{"compound": "CaZn5Te6", "space_group": "P-31m", "method": "PET-OMat-S (machine-learned potential)", "E_f [eV atom⁻¹]": -0.36}